DFT results

* the reaction Ru(CH2CHCHCH2)(PhEt)* → Ru(CH2CHCHCH2)* + PhEt* on Ru(10-11), PhEt: ethylbenzene: rev-vdW-DF2 (remark: this method missed its lab check; the barrier may be too low, as DFT didn't follow the whole path; the barrier may be far too high, as the path may not begin at the reactant's lowest pose) intrinsic activation energy of the surface step, from the adsorbed reactant 0.45 eV, transition-state level on the energy profile, with the gas-phase reactant as zero -4.59 eV